{"formula": "monoclinic ordered In0.625Ga0.125Al0.25Sb", "sg": "No. 8", "xc": "GGA-PBEsol", "cell parameter a [Å]": 12.83, "unit cell dimension b [Å]": 10.71, "c-axis lattice parameter [Å]": 6.672, "density [g/cm3]": 6.883, "mean nearest-neighbour distance [Å]": 2.920, "angle β between the conventional lattice vectors a and c [degrees]": 118.3}
{"formula": "hexagonal PbCuSc", "sg": "No. 189", "xc": "r²SCAN", "cell parameter a [Å]": 6.881, "c-axis lattice parameter [Å]": 4.378, "density [g/cm3]": 8.761, "mean nearest-neighbour distance [Å]": 2.794, "min. Pb–1NN distance [Å]": 2.701, "longest center-to-vertex distance in the Pb coordination polyhedron [Å]": 2.976}
{"formula": "rhombohedral CuAg3Se2", "sg": "No. 155", "xc": "r²SCAN", "cell parameter a [Å]": 7.270, "c-axis lattice parameter [Å]": 8.342, "density [g/cm3]": 7.111, "mean nearest-neighbour distance [Å]": 2.511, "min. Se–1NN distance [Å]": 2.301, "longest center-to-vertex distance in the Se coordination polyhedron [Å]": 2.301, "measured": "Ag1.5Cu0.5Se (alloy, fcc, Fm-3m): density = 7.9 g/cm³ (573 K, X-ray diffraction)"}
{"formula": "trigonal Ti4Mg2CN", "sg": "No. 164", "case": "-1% uniaxial strain along [0001]", "xc": "r²SCAN", "cell parameter a [Å]": 3.079, "c-axis lattice parameter [Å]": 14.54, "density [g/cm3]": 3.701, "mean nearest-neighbour distance [Å]": 2.340, "min. N–1NN distance [Å]": 2.085, "longest center-to-vertex distance in the N coordination polyhedron [Å]": 2.085}